GB diffusion of H in the Σ5 (310)[001] symmetric tilt GB of fcc Rh
functional: GGA-PBEsol
remark: the same calculation in r2SCAN missed its lab check
segregation energy relative to the most stable site in bulk Rh (negative = favourable): -0.34 eV